Calculated properties

Q: What does DFT (r2SCAN) give for claudetite (As<sub>2</sub>O<sub>3</sub>) in P2<sub>1</sub>/c, No. 14?
A: The cohesive energy (E<sub>c</sub>) is 4.12 eV atom⁻¹.
Experimentally, it has a cohesive energy of 4.1007 eV per atom (claudetite, 0 K).